hybrid DFT (HSE06) run on monoclinic HfO₂ (space group P2₁/c), pair made of a substitutional nitrogen impurity at the oxygen site and a substitutional indium impurity at the hafnium site, charge +3, spin 1/2, on the O site with 3 Hf at a mean 2.08 Å, about C1 symmetry, nucleus: O with 4 Hf at 2.11 to 2.26 Å, 2.52 Å from the atom with the most spin finished: isotropic ¹⁷O HFCC = -9.66 MHz, ¹⁷O anisotropic HFCC A_aniso (A∥ = A_iso + 2A_aniso) = -3.28 MHz, ¹⁷O quadrupole coupling constant = -1.09 MHz, nuclear quadrupole coupling asymmetry η = 0.63, atomic spin population (Voronoi partitioning) = 0.018 electrons, s-orbital spin population in the atom's PAW sphere = 0.001 electrons
HSE06-D3(BJ)//r²SCAN+rVV10 run on α-quartz SiO₂(101̄0) with 7.6 vicinal silanols per 100 Å², etch step (*O)3SiF + HF(g) + HF(g) → (*O)2SiF2 + *OH + HF(g) (HF breaking the Si-O back bond, with a second HF as the proton's relay), computational cell spanning 1.31 nm² in the surface plane (remark: r2SCAN+rVV10 missed its lab check on barriers; a lower path may exist; the reference surface relaxed to a lower form) finished: energy barrier from the adsorbed reactants to the transition state = 2.39 eV, E(TS) − E(separated reactants) = 1.16 eV, reverse barrier height measured from the adsorbed product state = 1.20 eV
hybrid DFT (HSE06) run on AlN, substitutional tungsten impurity at the aluminum site, charge 0, spin 3/2, about Cs symmetry, nucleus: Al with 4 N at 1.87 to 1.90 Å, 3.18 Å from the atom with the most spin, mean of 2 alike (remark: the ground state is unsure; the isotropic part lacks core polarization) finished: a_iso(²⁷Al) = 12.3 MHz, ²⁷Al dipolar hyperfine coupling b (A∥ = a_iso + 2b) = 0.90 MHz
hybrid DFT (HSE06) run on cubic Y₂O₃ (space group Ia3̄), pair made of an yttrium-site vacancy and a substitutional zirconium impurity at the yttrium site, charge -1, spin 1/2, on the Y site with 6 O at a mean 2.28 Å and the Y site with 6 O at a mean 2.28 Å, about C1 symmetry, nucleus: O with 4 Y at 2.26 to 2.32 Å, 2.79 Å from the atom with the most spin (remark: this charge is never the stable one) finished: smallest-magnitude principal value of the ¹⁷O hyperfine tensor = 0.94 MHz, principal component of A(¹⁷O) with the second-largest magnitude = 0.98 MHz, ¹⁷O A-tensor eigenvalue of largest magnitude = -20.7 MHz, core-polarisation term of the isotropic ¹⁷O HFCC = 5.95 MHz
DFT (r2SCAN) run on Ga at the Σ11 (113)[11̄0] symmetric tilt grain boundary of fcc Al, interstitial site of lowest energy, 1 impurity atom per 0.93 nm² (remark: this method missed its lab check) finished: dopant or impurity segregation energy, bulk Al substitutional site as zero (negative if trapped) = 1.35 eV
HSE06 ΔSCF on r²SCAN+rVV10 geometries run on Si(111), with one H on each top Si atom, F atom (bonded to Si of the surface; one of 2 alike) of reacted ClF3 (split into ClF (with no bond to the surface) and 2 × F (on Si)), coverage 0.87 per nm² (remark: not checked against measurements; other products may be lower) finished: EB(F 1s) minus mean EB of the 3 F bonded to Cl in gaseous ClF₃ = -3.10 eV
r²SCAN on HSE06 geometries run on monoclinic Ga₂O₃, pair made of a native oxygen interstitial and a substitutional hafnium impurity at the gallium site, charge 0, spin 1/2, on the Ga site with 6 O at a mean 2.00 Å, about C1 symmetry, nucleus: O with 1 Ga at 2.00 Å, 2 O at 2.05 to 2.20 Å and 1 Hf at 2.08 Å, part of the defect and with the most spin (remark: this charge is never the stable one) finished: ¹⁷O quadrupole coupling constant = -7.79 MHz, atomic spin population (Voronoi partitioning) = 0.591 electrons
PBEsol ΔSCF on r²SCAN+rVV10 geometries run on (0001) face of ruthenium with 25% of its hcp hollows filled by oxygen in a 2×2 superstructure, C atom (bonded to H, 2 C and Mo, and to Ru of the surface) of intact adsorbed Mo(C6H6)2, surface concentration Γ = 0.99 nm⁻² (remark: not checked against measurements; partly dissociated, with a bond stretched by over 18%; at best metastable, as a reacted form is lower; a bond of the surface opens) finished: core-level C 1s binding-energy shift (relative to C bonded to H, 2 C and Mo in gaseous Mo(C6H6)2, after adding the adsorbate-free surface's work function) = -0.19 eV